## B interstitial at the coincidence-site-lattice interface between IrAl(110) and Ta-terminated TaN(0001) with the WC structure, interfacial solute density of one atom per 1.14 nm², 9:16 surface cells in coincidence at 5.9°, TaN side strained by -0.4% and -4.2%
DFT-r2SCAN results
remark: not checked against measurements; an idealized interface, with no sites tried inside the TaN; the host has moments that may be an artifact; the conductor would break within itself first
ΔEFS of an interstitial solute, bulk IrAl site to IrAl fracture surface (negative if bound): -4.33 eV